Computed values

According to RPBE//rev-vdW-DF2, the reaction Ru(EtCp)* → Ru* + (EtCp)* on Ru(10-11) (remark: this method puts whole depositions too far uphill) has a Δ_rE for separately adsorbed species of 0.61 eV.